DFT results

We ran LDA on Ta4NiSi in I422 and found that its density is 14.76 g/cm³ and its states at Fermi level is 0.72 per eV per atom.
When monoclinic Na11Si6As5Te22 in C2 is calculated with r2SCAN+rVV10, the density is 4.55 g/cm³, the energy above competing phases is 40 meV/atom and the cohesive energy is 3.01 eV/atom.
We ran r2SCAN on orthorhombic Cs2PbF4 in Aea2 and found that its density is 5.28 g/cm³, its energy above competing phases is 5 meV/atom and its cohesive energy is 3.85 eV/atom.
We ran r2SCAN+D4 on ε-GaSe and found that its density is 5.01 g/cm³ and its energy above competing phases is -92 meV/atom. Experimentally, GaSe (hexagonal, P63/mmc) has a density of 5.03 g/cm³.
We ran r2SCAN on trigonal SnBrCl in P3m1 and found that its density is 3.85 g/cm³, its energy above competing phases is 72 meV/atom and its cohesive energy is 2.89 eV/atom.
We ran r2SCAN on orthorhombic CsCrSbO6 in Pmma and found that its density is 4.07 g/cm³ and its cohesive energy is 4.44 eV/atom.
When Pb3Ti2Br4 in P-3m1 is calculated with optB86b-vdW, the density is 7.45 g/cm³, the energy above competing phases is 66 meV/atom and the states at Fermi level is 0.32 per eV per atom.
When trigonal Sr2(BH4)I3 in P3m1 is calculated with LDA, the density is 4.19 g/cm³.
We ran r2SCAN on BaNiSi3 in I4mm and found that its density is 5.03 g/cm³, its energy above competing phases is 108 meV/atom, its cohesive energy is 4.49 eV/atom and its states at Fermi level is 0.38 per eV per atom.
We ran r2SCAN on cubic KBa7 in Im-3m and found that its density is 3.13 g/cm³ and its cohesive energy is 1.83 eV/atom.
When monoclinic GeS in C2/m is calculated with r2SCAN+D4, the density is 3.64 g/cm³. Measurements on GeS (amorphous) find a density of 3.31 g/cm³ (red-brown form, specific gravity).
When hexagonal YAuC in P6_3/mmc is calculated with r2SCAN, the density is 9.98 g/cm³ and the states at Fermi level is 0.28 per eV per atom.
We ran r2SCAN+rVV10 on In2(C2O4)(SeO3)2·4H2O in P-1 and found that its density is 3.63 g/cm³, its energy above competing phases is 37 meV/atom and its cohesive energy is 4.24 eV/atom.
When tetragonal Mn2PdAu in I4/mmm is calculated with r2SCAN, the density is 11.00 g/cm³, the cohesive energy is 3.92 eV/atom and the states at Fermi level is 0.297 per eV per atom.
We ran r2SCAN on tetragonal BaPt2In2 in I4/mmm and found that its density is 10.36 g/cm³, its energy above competing phases is 1 meV/atom, its cohesive energy is 4.43 eV/atom and its states at Fermi level is 0.56 per eV per atom.
When rhombohedral MgAl2As2 in R-3m is calculated with r2SCAN+rVV10, the density is 3.57 g/cm³, the energy above competing phases is 118 meV/atom and the cohesive energy is 3.55 eV/atom.
We ran r2SCAN on orthorhombic CaRhSi2 in Cmcm and found that its density is 4.56 g/cm³, its energy above competing phases is 38 meV/atom, its cohesive energy is 4.99 eV/atom and its states at Fermi level is 0.39 per eV per atom.
When pyrite-type MgSe2 in Pa-3 is calculated with r2SCAN, the density is 4.46 g/cm³, the energy above competing phases is -12 meV/atom and the cohesive energy is 3.25 eV/atom.
We ran r2SCAN on cubic (NH4)2NaGaF6 in Fm-3m and found that its density is 2.66 g/cm³, its energy above competing phases is -7 meV/atom and its cohesive energy is 3.71 eV/atom.
When Ca2HgN in P-3m1 is calculated with PBEsol, the density is 5.78 g/cm³ and the states at Fermi level is 0.39 per eV per atom.
We ran r2SCAN on InHfNbN4 in Ima2 and found that its density is 7.94 g/cm³, its energy above competing phases is -6 meV/atom and its cohesive energy is 5.98 eV/atom.
We ran r2SCAN+U on trigonal Ga2MoO6 in P321 and found that its density is 5.99 g/cm³ and its energy above competing phases is 89 meV/atom.
We ran r2SCAN on alpha-PbO2-type SnO2 and found that its density is 7.03 g/cm³, its energy above competing phases is 17 meV/atom and its cohesive energy is 4.83 eV/atom. As measured, SnO2 (P42/mnm) has a density of 6.99 g/cm³. As measured, SnO2 (tetragonal, P42/mnm) has a cohesive energy of 1370 kJ/mol (atomization energy at 0 K).
When tetragonal NbMoSe in P4/nmm is calculated with r2SCAN+D4, the density is 8.02 g/cm³, the energy above competing phases is 162 meV/atom and the states at Fermi level is 0.64 per eV per atom.
When trigonal ordered CuSe0.5S0.5 in P3m1 is calculated with r2SCAN, the density is 5.32 g/cm³, the cohesive energy is 3.53 eV/atom and the states at Fermi level is 0.742 per eV per atom.
We ran r2SCAN on tetragonal Fe2BeSi in I4/mmm and found that its density is 6.24 g/cm³, its energy above competing phases is 69 meV/atom, its cohesive energy is 4.62 eV/atom and its states at Fermi level is 0.55 per eV per atom.
We ran r2SCAN on Tl2Mn2ThSe5 in C2/m and found that its density is 6.51 g/cm³ and its cohesive energy is 4.04 eV/atom.
When orthorhombic BaCa5I6F6 in Pmm2 is calculated with vdW-DF3-opt2, the density is 4.55 g/cm³.
We ran PBEsol on cubic PdPtIn2 in Fm-3m and found that its density is 12.77 g/cm³ and its states at Fermi level is 0.35 per eV per atom.
We ran r2SCAN on γ-TiAl in P4/mmm and found that its density is 3.86 g/cm³, its energy above competing phases is -22 meV/atom, its cohesive energy is 4.58 eV/atom and its states at Fermi level is 0.76 per eV per atom. Experimentally, TiAl (L1_0, P4/mmm) has a cohesive energy of 4.51 eV per atom. Experimentally, TiAl (γ, L1_0, P4/mmm) has a density of 3.837 g/cm³.
When cubic Ca2RhH6 in Fm-3m is calculated with r2SCAN, the density is 3.38 g/cm³, the energy above competing phases is -7 meV/atom, the cohesive energy is 3.27 eV/atom and the states at Fermi level is 0.15 per eV per atom.
We ran optB86b-vdW on monoclinic ZnIn2Se2S2 in C2 and found that its density is 4.82 g/cm³ and its energy above competing phases is 11 meV/atom.